Formula & Space group & System & Method & Remark & Surface energy per unit area [J/m2] \\
\hline
Sr3Al2Ge4 & C2/m & (110) face, slab thickness = 7.9 Å & optB88-vdW & doubtful: it includes the strain energy of another functional's geometry & 0.84 \\
Co2ZnGe & P4/mmm & (110) surface, 6.0 Å film & HISS & doubtful: it includes the strain energy of another functional's geometry & 1.59 \\
V4N2PAs & P-6m2 & (11-20) face, slab thickness = 7.5 Å & PBEsol & - & 1.94 \\
NaAuC2 & P4/mmm & (110) face, slab thickness = 7.9 Å & r2SCAN+D3(BJ) & - & 0.33 \\
Sr2Ti2Bi2OF2 & I4/mmm & (100) surface, 8.1 Å film & LDA & - & 1.11 \\
YMn2Si & R3m & (11-20) surface, 7.7 Å film & MACE-MPA-0 (machine-learned potential) & - & 1.70 \\
Pd3In & P63/mmc & (0001) surface, 20.4 Å film & r2SCAN & - & 1.31 \\
wurtsalt ZnZrN2 & - & (11-20) face, slab thickness = 9.8 Å & HSE06 & - & 1.52 \\